[transition-state theory on optB88-vdW//r2SCAN+rVV10] methylated amorphous SiO2 (a model of SiOCH), with 2.8 Si-CH3 and 1.4 OH per nm², carrying the product of O-H* + Ru(dmpd)2 → O-Ru(dmpd)* + Hdmpd, reaction Ru(dmpd)* + H2 → RuH* + Hdmpd, 1.45 nm² supercell, gas pressure 10 Pa (remark: not checked against measurements; a spin crossing wasn't calculated; one patch of a glass that a learned potential made; the precursor's own reaction is doubtful; the slab may have a lower form): Arrhenius activation energy of the surface reaction starting from the adsorbed state at 250 °C = 0.30 eV, log10 of the rate constant from the adsorbed state in s⁻¹ at 250 °C = 9.6, log10(k_rev/s⁻¹) at 250 °C = 12.2, log10 of the forward rate per site in s⁻¹ at 250 °C, ignoring the reverse reaction = 3.3